Computed values

| Crystal | Space group | System | Theory | Surface energy σ [J m⁻²] |
|---|---|---|---|---|
| Ni4Si | I4/m, No. 87 | (110) face, film thickness 11.5 Å | DFT-r2SCAN | 2.67 |